DFT results

1. α-cristobalite SiO2(101) with 4.9 single silanols per nm², band of the O-H stretch of weakly hydrogen-bonded OH bonded to Si (3 modes per cell) at the reacting site after the step O-MoCl4* + BEt3 → O-MoEtCl3* + BEt2Cl (earlier: MoCl5 binds at O-H and loses Cl as HCl), 1.6 nm² cell: rev-vdW-DF2 (remark: not checked against measurements; the product may have lower forms) infrared intensity (per cell, field normal to the surface) 200 km/mol